Simulation summary

| Formula | System | Theory | Remark | Result |
|---|---|---|---|---|
| CCHCHCH(C)O on the (10-11) surface of ruthenium | - | RPBE//rev-vdW-DF2 | the same calculation in rev-vdW-DF2 missed its lab check | ΔE_form with CH4, H2O and H2 gases as the energy reference 6.77 eV |
| N on O's site in amorphous InGaZnO4 (cooled at 3 K/ps) | at an O site originally bonded to Zn at 1.98 Å, In at 2.15 Å, In at 2.17 Å, In at 2.19 Å, Fermi level at the conduction band minimum, against ½N2 and ½O2 | r2SCAN | a learned potential made the glass; not checked against measurements, and a related check on crystals missed; one site in one model | formation energy in charge state +1 5.99 eV; formation energy in charge state -1 4.52 eV |
| Mo(cyclo[C(CHCH3)CHCHCHCHCH])(PhEt) adsorbed on Mo(110) precovered with 4.6 CN per nm² | 1.75 nm² cell, PhEt: ethylbenzene | RPBE//rev-vdW-DF2 | the same calculation in rev-vdW-DF2 missed its lab check on clean surfaces | formation energy (reference species: Mo(s), CH4(g), H2(g)) 20.79 eV |